[HSE06 (VASP, on relaxed structures, arrangements: 3, spin orbit: False)] O–Si⁴⁺–O migration pathway of germanium around site 19 at the interface between Si(001) and SiO2 (model A, Si–O–Si angles of 144° and 155°): ΔE of the hop = 1.24 eV